At the r2SCAN+rVV10 level, the band of the scissor of CH2 bonded to two C (mixed with the bend of CH bonded to two C and Ru; 2 modes per cell) at the reacting site after the step Ru(chd)(CO)3 → Ru(chd)(CO)2* + CO (chd = 1,3-cyclohexadiene) on hydroxyl-covered (0001) face of alpha-Al2O3 with 15.3 bridged OH groups/nm² (computational cell 1.4 nm² in area) (remark: such values missed their lab check in r2SCAN+rVV10; the product may have lower forms) shows a harmonic wavenumber (intensity-weighted mean) of 1488 cm-1 and a harmonic wavenumber with D in place of H of 1089 cm-1.